First-principles data

When Cu3HfTe4 (space group No. 215) is calculated with r²SCAN, the total magnetic moment per atom is 0.0 Bohr magnetons per atom.
We ran r²SCAN+rVV10 on Na3SnSb3 (space group P21/c) and found that its total magnetic moment per atom is 0.0 Bohr magnetons per atom.